Within SevenNet-l3i5 (machine-learned potential), GaO₆Sc₃ (R3) is found to have an enthalpy of formation of -3.07 eV per atom.
Within PBEsol, rhombohedral perovskite AlBiO₃ (+2.4% strain along [0001], no Poisson relaxation) (remark: doubtful) is found to have a distance from O to its farthest first-shell neighbor of 1.996 Å.
Within PBE, C₈PbSi₇ (P3m1) (-2% strain applied along the [0001] axis) is found to have an average volume per atom of 11.2 A^3/atom.
PtCoNi2B2 (Fmm2) was studied in rVV10, where its N(E) within ~0.2 eV of EF equals 0.660 states/eV per atom, its near-EF spin polarization equals -10.63 % and its max. atomic spin moment ms equals 0.900 μB.